Calculated properties

cubic Au-Al compound AuAl2 (No. 225), one S atom captured by the Au monovacancy, nearest neighbors of S: 8 Al by r²SCAN+rVV10 on rescaled r²SCAN geometries (remark: not checked against measurements; the lowest interstitial has a host atom off its site, which may take a high barrier to reach; in the undisturbed crystal it would dissolve less, bind to vacancies more strongly and perhaps move faster) -> interstitial S–vacancy binding energy without zero-point correction (positive = attractive) 3.41 eV, energy released when the vacancy captures an interstitial S atom (positive if exothermic, with r²SCAN zero-point correction) 3.43 eV